With RPBE ΔSCF on r2SCAN+rVV10 geometries, we obtain for a C atom (bonded to H, 2 C and Hf; one of 10 alike) of intact adsorbed HfCp2Cl2 on clean Cu(111) surface (coverage 1.14 per nm²) (remark: not checked against measurements) a core-level C 1s binding-energy shift (relative to C bonded to H, 2 C and Hf in gaseous HfCp2Cl2, after adding the adsorbate-free surface's work function) of -1.01 eV.